DFT results

Compound & Case & Functional & Remark & Result \\
\hline
4H-SiC(11-20) with H on all other sites & reaction SiCl2(g) → SiCl2* (addition to dangling bonds; one Si atom bonds to the bare site) at a bare Si atom, H bonded to a neighbouring C, A = 1.07 nm² per cell & rev-vdW-DF2//r²SCAN+rVV10 & not checked against measurements & overall reaction energy, from the separated reactants to the product -1.64 eV \\
the reaction CoCl2* + SiCl3* → CoCl* + SiCl4* on Si-terminated CoSi2(111) & - & rev-vdW-DF2 & this method puts whole depositions too far uphill & reaction energy with each species adsorbed separately 0.81 eV \\